## initially bare amorphous InGaZnO4, then modified (added HBr: 3.4 per nm²), recoil ejection of Br from the surface, kick along the outward normal to the Br atom, which has 1 Br-In bond to the surface and is outermost, 1.16 nm² cell at 0 K, one trajectory after a recoil of 4.614 eV
r²SCAN molecular dynamics results
remark: the fragment may still share charge with the slab where its flight was stopped; a learned potential made the glass
force on Br at 16.3 fs (positive back toward the surface): 1.50 eV/Å
force on Br at 32.8 fs (positive back toward the surface): 1.59 eV/Å
force on Br at 50.8 fs (positive back toward the surface): 1.38 eV/Å
force on Br at 73.3 fs (positive back toward the surface): 1.10 eV/Å
force on Br at 97.3 fs (positive back toward the surface): 0.81 eV/Å
force on Br at 124.3 fs (positive back toward the surface): 0.54 eV/Å